1. Pt₈Ga₂Sn (space group C2/m): r²SCAN states at the Fermi level per eV per atom of its element (Pt 5d) 0.48, states at the Fermi level per eV per atom of its element (Ga 4s) 0.061, states at the Fermi level per eV per atom of its element (Ga 4p) 0.20, states at the Fermi level per eV per atom of its element (Sn 5s) 0.10, states at the Fermi level per eV per atom of its element (Sn 5p) 0.20
2. Ba₃ZnIn (space group P2₁/c): r²SCAN states at the Fermi level per eV per atom of its element (Ba 5d) 0.65, states at the Fermi level per eV per atom of its element (Zn 3d) 0.003, states at the Fermi level per eV per atom of its element (In 5s) 0.019, states at the Fermi level per eV per atom of its element (In 5p) 0.64
3. V₇Ru₆B₈ (space group P6/m): r²SCAN states at the Fermi level per eV per atom of its element (V 3d) 0.75, states at the Fermi level per eV per atom of its element (Ru 4d) 0.42, states at the Fermi level per eV per atom of its element (B 2p) 0.052
4. SrReON₂ (space group P1): r²SCAN states at the Fermi level per eV per atom of its element (Sr 4d) 0.034, states at the Fermi level per eV per atom of its element (Re 5d) 0.45, states at the Fermi level per eV per atom of its element (O 2p) 0.065, states at the Fermi level per eV per atom of its element (N 2p) 0.13
5. YAgP₂ (space group P4/nmm): r²SCAN states at the Fermi level per eV per atom of its element (Y 4d) 0.13, states at the Fermi level per eV per atom of its element (Ag 4d) 0.050, states at the Fermi level per eV per atom of its element (P 3p) 0.29
6. Ba₈PdAu₂ (space group C2/m): r²SCAN states at the Fermi level per eV per atom of its element (Ba 5d) 1.07, states at the Fermi level per eV per atom of its element (Pd 4d) 0.053, states at the Fermi level per eV per atom of its element (Au 5d) 0.035
7. Y₄Pt₃Au (space group Pmm2): r²SCAN states at the Fermi level per eV per atom of its element (Y 4d) 0.82, states at the Fermi level per eV per atom of its element (Pt 5d) 0.12, states at the Fermi level per eV per atom of its element (Au 5d) 0.049
8. LaPtBi2 (space group P4/nmm): r2SCAN+rVV10 states at the Fermi level per eV per atom of its element (La 5d) 0.67, states at the Fermi level per eV per atom of its element (La 4f) 0.14, states at the Fermi level per eV per atom of its element (Pt 5d) 0.61, states at the Fermi level per eV per atom of its element (Bi 6s) 0.024, states at the Fermi level per eV per atom of its element (Bi 6p) 0.63
9. simple cubic Bi: r2SCAN+rVV10 states at the Fermi level per eV per atom of its element (Bi 6s) 0.043, states at the Fermi level per eV per atom of its element (Bi 6p) 0.47
10. Ca2Pd3Sb (space group R-3m): r²SCAN states at the Fermi level per eV per atom of its element (Ca 3d) 0.36, states at the Fermi level per eV per atom of its element (Pd 4d) 0.17, states at the Fermi level per eV per atom of its element (Sb 5s) 0.070, states at the Fermi level per eV per atom of its element (Sb 5p) 0.28
11. Pt₃In₂Sn₂ (space group C2/m): r²SCAN states at the Fermi level per eV per atom of its element (Pt 5d) 0.20, states at the Fermi level per eV per atom of its element (In 5s) 0.086, states at the Fermi level per eV per atom of its element (In 5p) 0.33, states at the Fermi level per eV per atom of its element (Sn 5s) 0.047, states at the Fermi level per eV per atom of its element (Sn 5p) 0.32
12. Ca₅In (space group P4/mmm): r²SCAN states at the Fermi level per eV per atom of its element (Ca 3d) 0.53, states at the Fermi level per eV per atom of its element (In 5s) 0.068, states at the Fermi level per eV per atom of its element (In 5p) 0.51
13. La₅Rh₂Pt₂ (space group Cmce): r²SCAN states at the Fermi level per eV per atom of its element (La 5d) 0.60, states at the Fermi level per eV per atom of its element (La 4f) 0.066, states at the Fermi level per eV per atom of its element (Rh 4d) 0.13, states at the Fermi level per eV per atom of its element (Pt 5d) 0.090
14. LaYPdGa (space group Amm2): r²SCAN states at the Fermi level per eV per atom of its element (La 5d) 0.84, states at the Fermi level per eV per atom of its element (La 4f) 0.087, states at the Fermi level per eV per atom of its element (Y 4d) 0.74, states at the Fermi level per eV per atom of its element (Pd 4d) 0.17, states at the Fermi level per eV per atom of its element (Ga 4s) 0.011, states at the Fermi level per eV per atom of its element (Ga 4p) 0.56
15. cementite (Fe3C) (space group Pnma): r²SCAN states at the Fermi level per eV per atom of its element (Fe 3d) 0.65, states at the Fermi level per eV per atom of its element (C 2p) 0.20
16. SrMgPd₂Ga₄ (space group R3̄m): r²SCAN states at the Fermi level per eV per atom of its element (Sr 4d) 0.35, states at the Fermi level per eV per atom of its element (Pd 4d) 0.22, states at the Fermi level per eV per atom of its element (Ga 4s) 0.053, states at the Fermi level per eV per atom of its element (Ga 4p) 0.43